compound; symmetry; case; theory; result
Ga4O3; P2_1/c; -; r2SCAN meta-GGA; formation energy per atom -1.49 eV/atom
Hf3Si; I-4; -; r2SCAN meta-GGA; formation energy per atom -0.54 eV/atom
HfFe2Se4; P-1; -; r2SCAN+rVV10; "largest local moment 3.20 μ_B; magnetisation μ_0M 0.02 T; energy of the lowest non-ferromagnetic order relative to the ferromagnetic state -254 meV per magnetic atom"
ScMgNi5; R-3m; -; r2SCAN meta-GGA; "decomposition energy (negative if stable) 13 meV/atom; cohesion energy 4.46 eV/atom; electronic DOS g(E_F) 0.74 per eV per atom"
Cs5Ge2TeS6; P2_1/c; -; HSE06 hybrid DFT; calculated smallest direct band-gap energy E_g,dir 2.18 eV
TiW7; P4/mmm; (112) surface; r2SCAN meta-GGA; WF 4.81 eV
Bi2Ga4O10; Pnma; -; r2SCAN+rVV10; magnetic moment 0.00 Bohr magnetons per atom
TaGaPtTe5; P-3m1; -; r2SCAN+rVV10; "volumetric mass density 8.16 g/cm3; decomposition energy (negative if stable) 52 meV/atom; cohesion energy 4.13 eV/atom; electronic DOS g(E_F) 0.24 per eV per atom"